DFT-r2SCAN run on Ag2S [#63] finished: lattice parameter b = 6.987 Å, length of lattice vector c = 7.395 Å, crystal density = 6.713 g/cm3, average nearest-neighbor distance ⟨d_NN⟩ = 2.443 Å [experiment: Ag2S (acanthite, P21/c): density = 7.22 g/cm³]
DFT-HSE06 run on FePb2 [#69] finished: electronic density of states near the Fermi level (within about 0.4 eV) = 0.448 states/eV per atom, largest local magnetic moment (spin contribution) = 3.170 μ_B
rMS-RPBEl run on Mg6Ag2Pd [#164], at the lattice parameters of Mg6Rh2Pd finished: electronic density of states near the Fermi level (within about 0.2 eV) = 0.284 states/eV per atom
PET-MAD-S 1.6+D3(BJ) (machine-learned potential) run on Si2S3Se [#1] finished: cell volume per atom = 25.6 Å³/atom
DFT-r2SCAN run on Re2FeSn3 [Cmmm] (remark: doubtful) finished: lowest optical-branch frequency at the BZ center (negative for an imaginary mode) = 40.92 cm-1
DFT-HSE06 run on AgSb3 [#166] finished: theoretical E_g = 0.00 eV
MACE-MPA-0 (machine-learned potential) run on YTi2 [#166] finished: cell volume per atom = 21.2 Å³/atom
DFT-HSE06 run on chalcostibite CuSbS2 [Pnma], +0.5% uniaxial strain along [001] finished: theoretical smallest valence-to-conduction band gap at the same k-point = 1.611 eV [experiment: unstrained CuSbS2 (Pnma): smallest direct gap = 1.6 eV (300 K, optical absorption)]
DFT-r2SCAN run on La4P3Se [#139] finished: electronic density of states near the Fermi level (within about 0.2 eV) = 0.253 states/eV per atom
DFT-HSE06 run on Pt2Te [P63/mmc], +4.5% uniaxial strain along [1-100], other dimensions held finished: electronic density of states near the Fermi level (within about 0.2 eV) = 0.441 states/eV per atom, energy relative to the unstrained structure = 25.11 meV atom⁻¹, uniaxial stress (+ tensile, − compressive) = 8.930 GPa
MACE-MPA-0 (machine-learned potential) run on Sr3CaHg2Ge2 [#115] finished: Hill-averaged shear modulus G_H = 23.40 GPa, Young's modulus (Voigt–Reuss–Hill average) = 56.79 GPa, highest phonon frequency at q = 0 for the cell used in the calculation = 146.6 cm-1, isotropic Poisson ratio (VRH) = 0.214, longitudinal wave speed c_L in a polycrystal = 3.266 km/s, shear sound speed (polycrystalline) = 1.970 km/s
DFT-r2SCAN run on WRuAl [#151] finished: crystal density = 11.86 g/cm3, average nearest-neighbor distance ⟨d_NN⟩ = 2.675 Å, cell length a = 4.731 Å, length of lattice vector c = 6.759 Å, average Ru-site bond length (12 nearest neighbors) = 2.741 Å